DFT results

tetragonal GeLi₂O₅Ti in P4/nmm, No. 129 / r2SCAN meta-GGA / magnetization M: 0.0 Bohr magnetons per atom
trigonal potassium tetratitanate in P3̄c1, No. 165 / r2SCAN+rVV10 / magnetization M: 0.0 Bohr magnetons per atom
tetragonal CuLiNiSb₂Zn in P4/nmm, No. 129 / r2SCAN+rVV10 / magnetization M: 0.0 Bohr magnetons per atom
Co3Sc2Si3O12 in Ia-3d / r2SCAN+U (remark: the magnetic order is undecided) / magnetization M: 0.0 Bohr magnetons per atom
Mg5Bi2Se2 in I-42d / r2SCAN+rVV10 / magnetization M: 0.0 Bohr magnetons per atom
LaGd3 in P63/mmc / r2SCAN+rVV10 / magnetization M: 6.1 Bohr magnetons per atom
triclinic Al₃P₅SnZn in P1, No. 1 / r2SCAN meta-GGA / magnetization M: 0.0 Bohr magnetons per atom
orthorhombic Co₂Sc₃Si₃ in Cmcm, No. 63 / r2SCAN meta-GGA (remark: the magnetic order is undecided) / magnetization M: 0.0 Bohr magnetons per atom
tetragonal FNb₁₁O₃₉PdSr₈Tl₄ in P4, No. 75 / r2SCANh / magnetization M: 0.0 Bohr magnetons per atom
tetragonal AsGaSTeZr₂ in P4̄m2, No. 115 / r2SCAN meta-GGA / magnetization M: 0.0 Bohr magnetons per atom
rhombohedral Ag₈Ga₇O₁₆Zn in R3̄m, No. 166 / r2SCAN meta-GGA (remark: the magnetic order is undecided) / magnetization M: 0.0 Bohr magnetons per atom
tetragonal AgCa₇O₃₂W₈ in P4̄, No. 81 / r2SCAN+U+rVV10 (remark: the magnetic order is undecided) / magnetization M: 0.0 Bohr magnetons per atom
monoclinic CdP₁₆Zn₇ in C2, No. 5 / r2SCAN meta-GGA / magnetization M: 0.0 Bohr magnetons per atom
orthorhombic InSbTe₃ in Pnma, No. 62 / r2SCAN+rVV10 / magnetization M: 0.0 Bohr magnetons per atom
monoclinic BaCuSi₂ThZn in P2₁/m, No. 11 / r2SCAN meta-GGA (remark: the magnetic order is undecided) / magnetization M: 0.1 Bohr magnetons per atom
monoclinic NaSb₂Sn₂ in C2/m, No. 12 / r2SCAN meta-GGA / magnetization M: 0.0 Bohr magnetons per atom
orthorhombic Au₄Cu₂Pd₃Sn in Pmmm, No. 47 / r2SCAN+rVV10 / magnetization M: 0.0 Bohr magnetons per atom
orthorhombic Ru₃Ti₂Zr in Cmmm, No. 65 / r2SCAN meta-GGA / magnetization M: 0.0 Bohr magnetons per atom
CsRb3Y4Ti6O20 in P1 / r2SCAN meta-GGA / magnetization M: 0.0 Bohr magnetons per atom
orthorhombic PSTm in Pnma, No. 62 / r2SCAN+rVV10 (remark: 4f moments left out) / magnetization M: 0.0 Bohr magnetons per atom
monoclinic Nb₆O in C2/m, No. 12 / GGA-PBEsol / magnetization M: 0.0 Bohr magnetons per atom
cubic Be₂₆GeS₂₇ in F4̄3m, No. 216 / r2SCAN meta-GGA / magnetization M: 0.0 Bohr magnetons per atom
monoclinic CaFe₃O₁₃P₃ in P2₁/m, No. 11 / r2SCAN+U (remark: the magnetic order is undecided) / magnetization M: 0.2 Bohr magnetons per atom
In4SnTe4 in Pa-3 / r2SCAN+rVV10 / magnetization M: 0.0 Bohr magnetons per atom
rhombohedral Cr₃GaMn₂S₈ in R3̄m, No. 166 / r2SCAN meta-GGA / magnetization M: 0.0 Bohr magnetons per atom
trigonal Al₂O₆Te in P321, No. 150 / HSE06 hybrid DFT / magnetization M: 0.0 Bohr magnetons per atom
trigonal AsLa₇O₄₈Sb₈Ti₈ in P3, No. 143 / HSE06 hybrid DFT / magnetization M: 0.0 Bohr magnetons per atom
tetragonal BeNi₂Si₂ in P4/mmm, No. 123 / r2SCAN meta-GGA / magnetization M: 0.0 Bohr magnetons per atom
KLaNb4O12 in Amm2 / r2SCAN meta-GGA / magnetization M: 0.0 Bohr magnetons per atom
monoclinic HfMgO₆Sm₂ in P2₁/c, No. 14 / r2SCAN meta-GGA (remark: 4f moments left out) / magnetization M: 0.0 Bohr magnetons per atom
orthorhombic F₇RhSn in Imma, No. 74 / r2SCAN meta-GGA / magnetization M: 0.0 Bohr magnetons per atom
hexagonal Ga₂Se₄Zr in P6̄m2, No. 187 / HSE06 hybrid DFT / magnetization M: 0.0 Bohr magnetons per atom